Calculated properties

formula & symmetry & method & result \\
\hline
TlCuRuCl6 & P21 & r2SCAN+rVV10 shifted to the HSE06 gap & refractive index n_a at 589 nm 0.43; RI at 589 nm (along b) 0.93; refractive index n for 589 nm light polarised normal to (001) 1.66 \\
C2H2CdIN3S & Pbcn & HSE & calculated bandgap energy 4.44 eV \\
Hf2TaMn9 & R-3m & r²SCAN & Mn–Mn nearest-neighbor distance 2.47 Å; shortest Hf–Mn bond length 2.87 Å; shortest Ta–Mn bond length 2.94 Å \\
Fe2ZnAl3 & P4/mmm & r²SCAN & interband contribution to ε_2 at 0.5 eV 63; interband contribution to ε_2 at 0.75 eV 41; interband contribution to ε_2 at 1 eV 35; interband contribution to ε_2 at 1.25 eV 32; interband contribution to ε_2 at 1.5 eV 22; interband contribution to ε_2 at 2 eV 22 \\
CaSnSe2 & P4/mmm & r2SCAN+rVV10 & K_0 55 GPa \\
RaSe2 & C2/c & r2SCAN+rVV10 & formation energy per atom -1.55 eV/atom \\
ScWMn & Imma & r²SCAN & average spin moment m_s per Mn site including the moments it induces 1.49 μB \\
LaY2ScO & P4/mmm & r²SCAN & interband contribution to ε_2 at 3 eV 8.4; interband contribution to ε_2 at 5 eV 4.1 \\
SrLaPd4In2 & P-6m2 & r²SCAN & intraband plasma frequency 4.86 eV; root-mean-square Fermi velocity 6.68 ×10⁵ m/s; ρ_0 × λ 14.6 ×10⁻¹⁶ Ω m²; minimum plasma frequency 3.33 eV; maximum plasma frequency 5.46 eV; electrical resistivity times electron mean free path (ρ·λ) for transport along the best axis 11.6 ×10⁻¹⁶ Ω m² \\
ScZr2In3 & Cmmm & r²SCAN & total magnetic moment per atom 0.00 μB per atom \\
MoP4O12 & P-1 & r2SCAN+U & elastic tensor component C45 1.3 GPa; elastic tensor component C46 20.1 GPa; elastic tensor component C56 -14.9 GPa \\
BaPdGe3 & I4mm & r²SCAN & intraband plasma frequency 4.97 eV; root-mean-square Fermi velocity 7.88 ×10⁵ m/s; ρ_0 × λ 16.7 ×10⁻¹⁶ Ω m²; minimum plasma frequency 3.93 eV; maximum plasma frequency 5.41 eV; electrical resistivity times electron mean free path (ρ·λ) for transport along the best axis 14.9 ×10⁻¹⁶ Ω m² \\
Rb2Pa2PuTe6 & C2/m & HSE & calculated minimum direct energy gap 0.39 eV \\
CoInTiSe3 & P21/m & r²SCAN & main component V_zz of the EFG tensor at Co 2.61 ×10²¹ V/m²; cobalt electric field gradient (EFG) asymmetry parameter 0.11; Co quadrupolar coupling constant C_Q (absolute value) 26.5 MHz; max. NQR freq. (Co) 5.67 MHz; main component V_zz of the EFG tensor at In 6.15 ×10²¹ V/m²; indium electric field gradient (EFG) asymmetry parameter 0.80 \\
AuBe5-type HfNi5 & - & r²SCAN & formation energy per atom -0.32 eV/atom \\
Zr6PdAl2 & P-62m & r²SCAN & shortest Zr–Pd bond length 2.72 Å; shortest Zr–Al bond length 2.97 Å \\
Ag2SnSe3 & Cmc21 & r2SCAN+rVV10 & electron mass parallel to the c-axis 0.043 m0; m_e* along b 0.060 m0; conduction-band effective mass along a 0.084 m0 \\
Ta4MoS8 & P-3m1 & r2SCAN+rVV10 & intraband plasma frequency 2.76 eV; root-mean-square Fermi velocity 3.34 ×10⁵ m/s; ρ_0 × λ 24.9 ×10⁻¹⁶ Ω m²; minimum plasma frequency 0.36 eV; maximum plasma frequency 3.36 eV; electrical resistivity times electron mean free path (ρ·λ) for transport along the best axis 16.7 ×10⁻¹⁶ Ω m² \\
CdMnSnS4 & Imma & HSE & calculated minimum direct energy gap 0.58 eV \\
MgZrAu2Zn2 & P-3m1 & r²SCAN & resistivity × MFP, worst axis 12.4 ×10⁻¹⁶ Ω m² \\
YMnInBr6 & P-31c & HSE & magnitude of the largest Mn magnetic moment within atomic spheres 4.57 μB \\
BaPtAgBi2 & P4/nmm & r2SCAN+rVV10 & 6s orbital population per Bi atom (occupied states) 1.8; occupied Bi 6s band center relative to the Fermi level -11.12 eV; 6p orbital population per Bi atom (occupied states) 3.8; occupied Bi 6p band center relative to the Fermi level -2.96 eV \\
CdZnGe2As4 & I-4 & r²SCAN & 4d orbital population per Cd atom (occupied states) 10; barycentre of the filled part of the Cd 4d band referenced to the valence band edge E_v -8.58 eV; 3d orbital population per Zn atom (occupied states) 10; barycentre of the filled part of the Zn 3d band referenced to the valence band edge E_v -7.06 eV; 4s orbital population per Ge atom (occupied states) 1.3; barycentre of the filled part of the Ge 4s band referenced to the valence band edge E_v -9.54 eV \\
C13H14FeO5 & P-1 & r2SCAN+rVV10 shifted to the HSE06 gap & n_∞ 1.74; high-frequency dielectric constant ε_∞ 3.04; index of refraction n for 589 nm light 1.78; long-wavelength refractive-index anisotropy 0.092; optical anisotropy Δn (589 nm) 0.108; Abbe number V_d 30 \\